With HSE06 on r2SCAN geometries, we obtain for an O atom (bonded to 1 In, 1 Ga and 1 Zn; to 1 In, 1 Ga and 2 Zn without the defect; 3.20 Å from the defect) at interstitial H (charge -1; as a hydroxyl; nearest metals Ga at 2.5 Å, Ga at 2.5 Å, Zn at 2.6 Å, Zn at 3.0 Å and In at 3.3 Å) in glassy InGaZnO4 (remark: such values missed their lab check; a learned potential made the glass; it may ionize in a larger cell; metals trap two of the electrons, and in HSE06 such forms are almost never as stable as charge +1; includes a lasting rearrangement of the glass) a ¹⁷O QCC (C_Q) of 5.12 MHz.